Computed values

Y3Rh2PdSn3 (P-62m) by r²SCAN → wavelength (dip in reflectance) 460 nm, reflectance (dip in reflectance) 43 %
BaSr3Al8 (P3m1) by r²SCAN → wavelength (dip in reflectance) 540 nm, reflectance (dip in reflectance) 55 %
Ti4Ir5Zn (P4/mmm) by r²SCAN → wavelength (dip in reflectance) 540 nm, reflectance (dip in reflectance) 52 %
rocksalt DyBi by r2SCAN+rVV10 → wavelength (dip in reflectance) 570 nm, reflectance (dip in reflectance) 41 %
Ba2AuZnN (P2_1/m) by r2SCAN+rVV10 → wavelength (dip in reflectance) 640 nm, reflectance (dip in reflectance) 25 %
Ba4AuIn2 (I4/mmm) by r²SCAN → wavelength (dip in reflectance) 530 nm, reflectance (dip in reflectance) 46 %
Li8CdGa2 (R-3m) by r²SCAN → wavelength (dip in reflectance) 440 nm, reflectance (dip in reflectance) 19 %
Sr2TiNbO6 (P4/mmm) by r2SCAN+U → wavelength (dip in reflectance) 660 nm, reflectance (dip in reflectance) 0.0 %
Y3IrCu2Al3 (P-62m) by r²SCAN → wavelength (dip in reflectance) 460 nm, reflectance (dip in reflectance) 42 %
Y2Ir2Al (Immm) by r²SCAN → wavelength (dip in reflectance) 490 nm, reflectance (dip in reflectance) 39 %
Sc3Ru2RhGa3 (P-62m) by r²SCAN → wavelength (dip in reflectance) 510 nm, reflectance (dip in reflectance) 47 %
Ca8Cu3In4N5 (Immm) by r²SCAN → wavelength (dip in reflectance) 510 nm, reflectance (dip in reflectance) 44 %